formula & space group & functional & result \\
\hline
Rb₄MgH₆ & P4/mnc & DFT (r2SCAN) & volume 22.4 Å³ per atom \\
MnFeN₂ & R3m & DFT (r2SCAN) & mean spins with what they induce (Mn) 3 μB; mean spins with what they induce (Fe) 3.58 μB \\
Bi2InO4Cl & P4/mmm & DFT (r2SCAN) & volume 16.2 Å³ per atom \\
AgAsS2 & C2/c & DFT (r2SCAN) & gap slope with pressure -143 meV/GPa; theoretical gap slope with log volume 2.97 eV; theoretical least direct gap slope with log volume 1.88 eV; hydrostatic bulk modulus 20.8 GPa \\
CaPdPtIn & F4̄3m & DFT (r2SCAN) & states at Fermi level with spin-orbit coupling 0.44 per eV per atom \\
Sr₂PdZn₂ & Amm2 & DFT (r2SCAN) & mean Bader charge (Sr) 1.29 e; mean Bader charge (Pd) -1.23 e; mean Bader charge (Zn) -0.68 e \\
La2PdAgAs2O2 & P-4m2 & DFT (r2SCAN) & states at the Fermi level per eV per atom of its element (La 5d) 0.15; states at the Fermi level per eV per atom of its element (La 4f) 0.069; states at the Fermi level per eV per atom of its element (Pd 4d) 0.70; states at the Fermi level per eV per atom of its element (Ag 4d) 0.24; states at the Fermi level per eV per atom of its element (As 4s) 0.019; states at the Fermi level per eV per atom of its element (As 4p) 1.05 \\
Hg₂VF₈ & C2/m & r2SCAN+U & hole mass (at 13° from c) 22 m_e; hole mass (at 13° from the normal to the bc plane) 26 m_e \\